First-principles data

Q: What does rVV10 give for a sheet of BiRhBr6 (C2) (3 layers)?
A: The EA is 5.20 eV.

Task: estimate the r²SCAN+D3(BJ) result for an atomically thin sheet of CaThBr₆ (Pmma, No. 51) (1-layer) (remark: doubtful: a label or description may not fit the structure that was computed).
Answer: EA 4.14 eV

Task: estimate the HSE06 result for a PbS₂(100) slab (Pnnm, No. 58) (10.8 Å thick).
Answer: EA 3.60 eV

Q: What does TASK give for a sheet of Sb2SSe2 (R3m) (1 layer) (remark: doubtful)?
A: The EA is 4.54 eV.